DFT results

Calculations on TaRhS4 [#31] with r2SCAN+rVV10 shifted to the HSE06 gap yield a n(0) of 3.47, an ion-clamped dielectric constant of 12.0, a real part of the complex refractive index at 589 nm of 3.51, a double refraction at long wavelengths of 0.960, a Δn(589 nm) of 0.870 and an optical absorption edge at 1 μm⁻¹ (direct transitions only) of 1.06 eV.